DFT results

DFT (r2SCAN) run on Fe5Co6Al [Immm] finished: V/N = 11.4 Å3/atom
r2SCAN+rVV10 run on Ag₂HgGeTe₂S₂ [#5], (2 0 1̄) slab finished: surface energy = 0.42 J/m²
r2SCANh run on ordered Hf₀.₂₅Zr₀.₇₅Mo₂O₈ [#5] finished: net magnetic moment μ = 0.00 μB per atom
a search for hops corrected in HSE06 (with a learned potential, which alone relaxed some or all structures) run on AlVO₃ [#148] finished: 3D migration barrier of interstitial H (HSE06) = 0.812 eV
HSE06+D3 run on ullmannite-type BiIrSe finished: net magnetic moment μ = 0.00 μB per atom
r2SCAN+rVV10 run on CaZnSe₂ [#31] finished: net magnetic moment μ = 0.00 μB per atom
DFT (PBEsol) run on NaRh₄As₁₂ [#204], (1 1 0) slab finished: surface energy = 1.14 J/m²
r2SCAN+rVV10 run on NaSc(SO₄)₂ [#12] finished: shear modulus = 30 GPa, Young's modulus of elasticity = 74 GPa
hybrid DFT (HSE06) run on CaTi₅O₁₁ [#62] finished: calculated direct band gap = 4.59 eV, volumetric mass density = 3.77 g cm⁻³, decomposition energy (negative if stable) = -1 meV atom⁻¹
DFT (r2SCAN) run on ZnBeTe₂ [#115] finished: formation enthalpy = -0.50 eV atom⁻¹
DFT (r2SCAN) run on Ta₅Ge₃ [#140], Hᵢ finished: binding energy of a single interstitial H atom = 0.01 eV, excess volume of the cell with one added H atom over the pristine cell = 2.5 Å^3, Δμ_tot of the cell upon incorporation of a single H atom = 0.00 μ_B
DD-r2SCANH with spin-orbit coupling run on inverse spinel Zn₂SnO₄ [#74] finished: calculated E_gap = 3.86 eV
DFT (r2SCAN) run on Cs2SmF5 [Pnma] finished: B0 = 36 GPa
DFT (r2SCAN) run on Sc₂Ta₂C₃ [#12] finished: formation enthalpy = -0.72 eV atom⁻¹
RPBE run on Pt₆Si₅ [#11], (1 0 1̄) slab finished: surface energy = 1.26 J/m²
DFT (r2SCAN) run on Hf₄AlP [#97] finished: Wulff shape elongation = 1, Wulff shape flatness = 1.034, average surface energy of the equilibrium crystal shape = 2.13 J/m², energy of formation for a particle 5 nanometres in size = -0.443 eV atom⁻¹, sphericity of the Wulff shape = 0.96
DFT (r2SCAN) run on La₃Re₂O₁₀ [#12] finished: volumetric mass density = 7.87 g cm⁻³, decomposition energy (negative if stable) = -24 meV atom⁻¹, atomization energy per atom = 6.54 eV atom⁻¹
DFT (r2SCAN) run on BeAlB [#216] finished: formation enthalpy = -0.09 eV atom⁻¹
evGW0 run on AlGeSe [#166] finished: calculated E_gap = 1.76 eV
DFT (r2SCAN) run on Na3AuO [Pm-3m] finished: volumetric mass density = 5.00 g cm⁻³, atomization energy per atom = 2.82 eV atom⁻¹
DFT (r2SCAN) run on Pd₈In₂S [#123] finished: V/N = 15.8 Å3/atom
r2SCANh run on Li₂Nb₄O₁₁ [#15] finished: V/N = 12.0 Å3/atom
DFT (r2SCAN) run on Mg4HgS5 [R3m] finished: me* = 0.29 m₀
hybrid DFT (HSE06) run on Ca₅Ga₆O₁₄ [#36] finished: calculated direct band gap = 4.90 eV, calculated Eg (with SOC) = 4.90 eV, volumetric mass density = 4.10 g cm⁻³, decomposition energy (negative if stable) = -2 meV atom⁻¹
r2SCAN+rVV10 run on LiCeZnAs₂ [#156] (remark: the magnetic order is undecided) finished: net magnetic moment μ = 0.00 μB per atom
DFT (r2SCAN) run on ThGe2 [Cmmm], (130) surface finished: adsorption energy of the undissociated H₂O molecule with the r²SCAN meta-GGA = -0.98 eV
DFT (r2SCAN) run on α-Ti [P63/mmc], dilute Ta solute finished: solution energy of Ta on the Ti site = 0.34 eV, E_sol(Ta_Ti) at the solubility limit = 0.34 eV, relaxation volume of Ta on the Ti site = 1.0 Å^3
r2SCAN+rVV10 run on NaSn₃Te₄ [#65] finished: formation enthalpy = -0.43 eV atom⁻¹
DFT (r2SCAN) run on InCr4S8 [F-43m] finished: net magnetic moment μ = 0.85 μB per atom
the study of a defect in HSE06 (with r2SCAN's lattice and size correction) run on LaAl₃O₆ [#15], As_Al finished: depth of the defect donor level from the conduction band edge (HSE06 hybrid functional) = 3.56 eV, HSE06-calculated depth ΔE of the deepest defect level from the closer of Ec and Ev = 2.15 eV
DFT (r2SCAN) run on ScAu₄ [#87] finished: V/N = 17.7 Å3/atom
r2SCAN+rVV10 run on C2HN7O6 [P21/c], (031) surface finished: surface energy = 0.20 J/m²